First-principles data

## La16Au23Al7SiI (P1, no. 1)
r²SCAN results
elastic shear modulus: 23 GPa
elastic modulus (E): 63 GPa

## Nb2Ni7 (C2/m)
r²SCAN results
elastic shear modulus: 88 GPa
elastic modulus (E): 233 GPa

## Mn4ScN5 (I4/m)
r²SCAN results
elastic shear modulus: 120 GPa
elastic modulus (E): 300 GPa

## Na2TiTeO6 (R3)
r²SCAN results
elastic shear modulus: 44 GPa
elastic modulus (E): 112 GPa